Calculated properties

## zirconium monosilicide (space group #63), single Zr self-diffusion hop by the vacancy mechanism, migration path of 3.44 Å, initial-to-final site vector (0, 0.29, -0.5) in crystal coordinates
LAK + a wind-force scattering model results
remark: the same calculation in r2SCAN missed its lab check; the calculated sign isn't robust; its sign is often wrong in transition metals
electromigration wind-force coefficient K, Z*_wind × ρ, with j parallel to the jump vector (negative = force in the direction of electron flow): 4 uOhm cm

## non-crystalline InGaZnO₄, Zn atom (bonded to 5 O; 2.91 Å from the defect) at interstitial H (charge -1; as a hydroxyl; nearest metals Ga at 2.7 Å, In at 2.8 Å, In at 2.8 Å, Zn at 2.9 Å and In at 2.9 Å)
r²SCAN results
remark: such values missed their lab check; a learned potential made the glass; it may ionize in a larger cell; metals trap two of the electrons, and in HSE06 such forms are almost never as stable as charge +1
⁶⁷Zn quadrupole coupling C_Q (eQV_zz/h): -24.1 MHz
η (EFG): 0.78

## α-Ga2O3 (space group R-3c), Fe on Ga's site, neutral, 5 unpaired electrons, averaged over directions
PBEsol (partly with r²SCAN force constants) + T-matrix and Boltzmann transport results
remark: the same calculation in r2SCAN missed its lab check; leaves out scattering by the defect's spin or reorientation
k_L (300 K, defect conc. 1e17 cm⁻³): 15.3 W/m-K
phonon heat conductivity for 1 × 10¹⁸ defects per cubic centimetre at room temperature: 15.3 W/m-K
lattice thermal conductivity κ_l (300 K, 1e19 defects/cm³): 15.2 W/m-K
lattice thermal conductivity at room temperature for a defect concentration of 1 × 10²⁰ cm⁻³: 15.2 W/m-K
300 K lattice thermal conductivity at a defect density of 1E21 cm-3: 14.5 W/m-K

## dissociative electron capture by gaseous NbF₄ to give NbF₃⁻ and atomic fluorine
B2GP-PLYP-D3(BJ)//ωB97X-D3(BJ) results
remark: not checked against measurements; a ground state's spin is unsure
thermodynamic threshold (T = 0 K): 4.64 eV

## a-Al₂O₃ with a surface OH coverage of 7.2 per nm², MoO2Cl2 adsorbed on a full inhibitor layer of 1,2-ethanedithiol (bound by ethanedithiol + OH* → C2H5S2* + H2O; 2.7 per nm²), less one molecule per cell,, 1.11 nm² surface unit cell, gas-phase pressure of 10 Pa
transition-state theory on ωB97M-V//r²SCAN+rVV10 results
remark: not checked against measurements; one patch of a glass that a learned potential made; the slab has a lower form; with estimated vibrations
base-10 logarithm of the equilibrium fractional coverage of the intact adsorbate at 400 °C, without reactions: -4.1

## amorphous indium gallium oxide with an atomic In:Ga ratio of 1:5, Ga atom (bonded to 5 O at 1.84 to 2.28 Å), defect-free, melt-quenched sample 2
r²SCAN with semicore states results
remark: such values missed their lab check; a learned potential made the glass
C_Q(⁷¹Ga): 20.1 MHz

## OH-terminated α-cristobalite SiO₂(101) bearing 4.9 single Si–OH groups per square nanometer, I atom (in H2ISi; bonded to Si; accepting an H bond from O) of the adsorbed product of the step O-H* + SiH2I2 → O-SiH2I* + HI, adsorption density 0.61 nm⁻²
PBEsol ΔSCF on r²SCAN+rVV10 geometries results
remark: its lab check passed, but had no case like this; the product may have lower forms
I 3d5/2 core ionization energy (relative to the vacuum level of the surface with no adsorbate, calibrated using one experimental peak): 626.24 eV

## Pd2Si (space group P-62m), randomly placed Pd vacancies, 3.2 per 100 lattice sites, or 5% of the Pd sites
r²SCAN on PBEsol geometries results
g(E_F), electronic density of states per atom at the Fermi level: 0.19 states/(eV atom)

## N on O's site in amorphous In-Ga-Zn oxide (In:Ga:Zn = 1:3:2), at an O site originally bonded to Ga at 1.84 Å, Ga at 1.85 Å, Zn at 1.99 Å, Fermi level at the conduction band minimum, against ½N2 and ½O2
HSE06 (relaxed in HSE06) results
remark: a learned potential made the glass; not checked against measurements, and a related check on crystals missed; one site in one model
defect formation energy, q = +1: 5.71 eV
defect formation energy, q = 0: 4.52 eV
defect formation energy, q = -1: 3.54 eV

## K–As pair (neutral atoms, isolated), pair energy minus the sum of the isolated-atom energies, lowest state found
scalar-relativistic LDA results
remark: not checked against measurements
interaction energy at a separation of 0.2 Å: 11500.0 eV
interaction energy at a separation of 0.25 Å: 7017.9 eV
interaction energy at a separation of 0.3 Å: 4544.3 eV
interaction energy at a separation of 0.35 Å: 3110.6 eV
interaction energy at a separation of 0.4 Å: 2231.7 eV
interaction energy at a separation of 0.45 Å: 1632.8 eV

## aluminum at the coincidence interface joining Cu(111) to a graphene bilayer, 0.66 nm² per solute atom, 12:13 coincidence of surface unit cells, 16.1° in-plane rotation, strain in graphene of -1.5% and -1.5%
rev-vdW-DF2 results
remark: not checked against measurements; an idealized interface, with no sites tried inside the graphene
solute binding energy at the most stable site relative to a substitutional site in bulk Cu, negative if bound: -0.08 eV

## rearrangement of surface-bound C6 from its cyclic to its open-chain isomer on the Ir (211) facet, chain-C6: a chain of bare carbon atoms, ring-C6: a ring of bare carbon atoms
rev-vdW-DF2 results
remark: not checked against measurements
reaction energy for separately adsorbed reactants and products: -1.35 eV

## amorphous HfO2 with 6.7 OH per nm², reaction O-H* + PCl3 → O-PCl2* + HCl, 1.19 nm² cell
optB88-vdW//r²SCAN+rVV10 results
remark: r2SCAN+rVV10 missed its lab check on barriers; one patch of a glass that a learned potential made; other bonds change too
E_a from the adsorbed state: 0.55 eV
ΔE_TS (vs. separated reactants): -0.32 eV

## the gas-phase reaction Be(NEtMe)2 → Be(NEtMe) + NEtMe
a collision-limit estimate on CCSD(T)//PBE0-D3(BJ) results
remark: not checked against measurements
log10 of the upper-bound first-order rate constant (s⁻¹) in the high-pressure limit at 200 °C: -27.9
log10 of the upper-bound first-order rate constant (s⁻¹) in the high-pressure limit at 300 °C: -19.5
log10 of the upper-bound first-order rate constant (s⁻¹) in the high-pressure limit at 400 °C: -13.6

## cyclo[CH(O)CH₂CH₂CHCHCH₂CH₂CH](ads) + O(ads) → cyclo[CCH₂CH₂CH(O)CHCH₂CH₂CH](ads) + OH(ads) on Rh(211)
r²SCAN+rVV10//rev-vdW-DF2 results
remark: the same calculation in rev-vdW-DF2 missed its lab check; the slab's lower magnetic state isn't used
barrier height from the separately adsorbed reactants: 1.38 eV

## In-Ga-Zn oxide (amorphous, 1:2:1 metal atomic ratio), Ga atom (neighbours O at 1.81, 1.86 and 1.92 Å; H at 1.55 Å; nearest metal Zn at 2.99 Å; 1.55 Å from the defect) at an O vacancy holding one H (charge -1; as H on metal; the missing O was bonded to 3 In and 1 Ga; nearest metals Ga at 2.3 Å, In at 2.3 Å, In at 2.4 Å, In at 2.5 Å and Zn at 3.1 Å)
HSE06 on r²SCAN geometries results
remark: such values missed their lab check; a learned potential made the glass; it may ionize in a larger cell; metals trap two of the electrons, and in HSE06 such forms are almost never as stable as charge +1; includes a lasting rearrangement of the glass
C_Q(⁷¹Ga): 24.3 MHz
η (EFG): 0.80

## CO adsorbed on Ge(100)-(2×1), with one OH and one H on each dimer, and every OH on the same side of the row, coverage 0.78 per nm², intact
ωB97M-V//r²SCAN+rVV10 results
remark: not checked against measurements; at best metastable, as a reacted form is lower in r2SCAN+rVV10
adsorption energy, defined as E(adsorbate/surface) − E(surface) − E(free adsorbate): -0.20 eV

## Sc(OH)F(H₂O)–OSc(OH)₂(H₂O) + H2O (aqueous Sc–O cleavage, Sc₂O₃ cluster model), +3 explicit H2O, pure H2O, hydrolysis
PBE0-D3(BJ)/SMD//B3LYP-D4 results
remark: this method missed its lab check; the change with temperature is unreliable; the metal has fewer neighbors than in many solids, so may react far more easily than its film; the metal may hold too few waters; ωB97M-V's barriers on metals are below measured ones; forms with a further bridge, which can be much lower, were left out
log10 of the pseudo-first-order Eyring rate constant per bond in s⁻¹ at 80 °C in pure water: 7.4
log10 of the pseudo-first-order Eyring rate constant per bond in s⁻¹ at 160 °C in pure water: 8.4

## wurtzite Al0.75Sc0.25N with Y on 8.33% of the cation sites, (0001) film at -3% biaxial strain, one quasi-random Al32Sc12Y4N48 cell, uniform polarization reversal through the layered hexagonal structure
HSE06 on r²SCAN+rVV10 geometries results
remark: not checked against measurements
ferroelectric switching barrier: 493.8 meV per formula unit

## Cs1 Cu4 S3 (space group #123), r2SCAN-relaxed structure
HSE results
areal ballistic conductance for transport normal to the (001) plane: 0.0457 ×10¹⁵ S/m²
areal ballistic conductance for transport normal to the (100) plane: 0.300 ×10¹⁵ S/m²
areal ballistic conductance for transport normal to the (110) plane: 0.290 ×10¹⁵ S/m²
areal ballistic conductance for transport normal to the (101) plane: 0.279 ×10¹⁵ S/m²
areal ballistic conductance for transport normal to the (111) plane: 0.279 ×10¹⁵ S/m²

## CH3CH(CH3)C(CH3)CH3 adsorbed on Ru(10-11)
rev-vdW-DF2 results
remark: this method missed its lab check
E_f (vs. CH₄(g), H₂(g)): 2.97 eV

## [Ni(C₄H₄NO₂)(H₂O)₅]⁺(aq), octahedral, triplet, ligand bound by 1 amide N; ligand, in any protonation state: succinimidate
ωB97M-V/SMD//B3LYP-D4 with 12 explicit outer waters results
total intrinsic atomic orbital (IAO) charge on the outer waters: 0.26 e

## loss of one H atom from adsorbed N₂H₄ to the W(110) surface, leaving NH₂NH* and H*
harmonic transition-state theory on r²SCAN+rVV10//rev-vdW-DF2 results
remark: the same calculation in rev-vdW-DF2 missed its lab check on barriers
log₁₀ of the forward rate constant k_f (s⁻¹) at 200 °C: 8.6
log₁₀ of the forward rate constant k_f (s⁻¹) at 300 °C: 9.4
log₁₀ of the forward rate constant k_f (s⁻¹) at 400 °C: 10.0
log10 of the backward rate constant in site⁻¹ s⁻¹ at 300 °C and unit coverages: -4.3
log10 γ at 300 °C, γ = reaction probability per gas-surface collision: 0.0

## ZrBr (space group R-3m)
PBEsol + Boltzmann transport with electron-phonon scattering results
remark: the same calculation in r2SCAN missed its lab check; without dispersion, so weakly bound layers or chains may lie too far apart; its Fermi surface is small, so slight doping could change this greatly; it has a gap, or nearly one, in some functional, so may be no metal
ρ_ph along the a axis at 295 K: 200 uOhm cm
c-axis phonon-limited resistivity at 295 K: 108000 uOhm cm
phonon-limited ρ (295 K, from direction-averaged σ): 299 uOhm cm
electron mean free path λ at 295 K, from the ρλ product and the phonon-limited resistivity: 3.05 nm